DFT results

polar orthorhombic (Pca21) ZrO2 with Al on 12.5% of the cation sites and compensating vacancies on 3.12% of the O sites, with the dopants clustered on neighbouring sites, stress-free, Zr28Al4O62 cell, single domain, axis 1 the long one and 3 along the polarization as counted from fluorite / HSE06 (remark: not checked against measurements) / piezoelectric constant e33: -1.88 C/m² / piezoelectric constant e31: -1.45 C/m² / piezoelectric constant e32: -1.98 C/m² / piezoelectric constant e15: -0.11 C/m² / piezoelectric constant e24: 0.54 C/m²